Simulation summary

Within PBE+U, RbPdFeF₅ (Imma, #74) is found to have an a-axis length of 6.520 Å, a unit-cell parameter b of 7.540 Å and a lattice parameter c of 10.86 Å. In₂AlN₃ (Cmc2₁, #36) (-3% uniaxial strain along [010]) was studied in HSE06, where its calculated minimum vertical band gap equals 2.041 eV. Within PBE, a sheet of MoTe2 (+1.2% biaxial strain in its plane) is found to have an E_vac − E_CBM of 3.95 eV. Ca₂ScTaO₆ (Pmm2, #25) (on the lattice of Pb2ScTaO6) was studied in PBE, where its calculated VBM–CBM gap equals 2.87 eV. In experiments on LiGaO2 (orthorhombic, point group mm2, Pna21), the density is 4.187 g/cm³ (single crystal). Within PBE, lithium gallium oxide (Cmmm, #65) is found to have an a-axis length of 7.689 Å, a unit-cell parameter b of 7.752 Å, a lattice parameter c of 3.109 Å, a ρ of 3.894 g/cc and a mean distance to the closest neighbouring atom of 1.895 Å. In the lab, unstrained Mo3Pt (A15, Pm-3n) shows a band gap of 0 eV (a metal, no gap). Within WC, A15 Mo3Pt (Pm-3n) (-2.4% uniaxial strain along [111]) is found to have a calculated VBM–CBM gap of 0.00 eV. Within PBE+U, Mg₂MnAs₂O₈ (P2₁/c, #14) is found to have a max. atomic spin moment ms of 4.640 Bohr magnetons. Within r2SCAN, HfNbN₂ (C2/m, #12) (R-3m order) (remark: doubtful) is found to have an energy per atom referenced to the Cm atomic arrangement of 0.105 meV atom⁻¹.